Computed values

PBEsol run on ZrS2 [Pca21] finished: maximum distance from Zr to its first-shell neighbors = 2.677 Å
PBE run on ZrTa2N3 [C2/m], at 2.5 gigapascals finished: maximum distance from Zr to its first-shell neighbors = 2.278 Å, relative volume change = -0.822 %
r2SCAN run on ZrTiV2N4 [P2/m], -1.2% biaxial strain in the (001) plane (remark: doubtful) finished: maximum distance from Zr to its first-shell neighbors = 2.191 Å, strain perpendicular to the (001) plane = 0.969 %
PBE run on SrZrO3 [Imma], -2.4% biaxial strain in the (001) plane finished: maximum distance from Zr to its first-shell neighbors = 2.096 Å, strain perpendicular to the (001) plane = 1.534 %
r2SCAN run on Zr2NbWC4 [C2/m], -1.2% uniaxial strain along [100] finished: maximum distance from Zr to its first-shell neighbors = 2.328 Å, mean transverse normal strain = 0.300 %
PBE run on HfZr2TiO8 [Cmmm], -2% isotropic strain within the (001) plane finished: maximum distance from Zr to its first-shell neighbors = 2.097 Å, strain perpendicular to the (001) plane = 1.362 %
PBE run on HfZrO4 [Pc], uniaxial [010] strain of +2% finished: maximum distance from Zr to its first-shell neighbors = 2.299 Å
r2SCAN run on ZrTi3Si2Ge2 [Pm], +0.8% isotropic strain within the (010) plane finished: maximum distance from Zr to its first-shell neighbors = 3.010 Å, strain perpendicular to the (010) plane = -0.531 %
PBEsol run on HfZr3O8 [P-42m], -1% biaxial strain in the (001) plane (remark: doubtful: the result may have an error that comes from the set-up or the analysis) finished: maximum distance from Zr to its first-shell neighbors = 2.332 Å
PBE run on BaZrNi8Sn2 [Cmmm], uniaxial [100] strain of -1.5% finished: maximum distance from Zr to its first-shell neighbors = 3.292 Å, mean transverse normal strain = 0.497 %
PBEsol run on HfZr2TaMo2 [Imm2], -3% isotropic strain within the (001) plane finished: maximum distance from Zr to its first-shell neighbors = 3.271 Å, strain perpendicular to the (001) plane = 3.547 %
PBEsol run on ZrTi9Ge6 [Amm2], +1.6% biaxial strain in the (010) plane finished: maximum distance from Zr to its first-shell neighbors = 3.243 Å, strain perpendicular to the (010) plane = -1.016 %